compound  case  theory  remark  QTAIM charge of the attacked Al center [e]  AIM charge on the departing oxygen atom [e]  Bader charge q of the N from the incoming molecule [e]  Bader charge of the transferred hydrogen [e]
amorphous Al₂O₃ network  reaction Al-O + NH3 → Al-NH2 + H-O of one molecule with one Al-O bond, at one 1.91 Å bond picked as typical, with the attacked Al bonded to 5 O, and the leaving O to 4 Al at angles of 91°, 92° and 156° to the bond, in the product  r2SCAN+rVV10  a learned potential made the glass; other bonds change too; the attacked bond doesn't fully break  2.50  -1.54  -1.58  0.62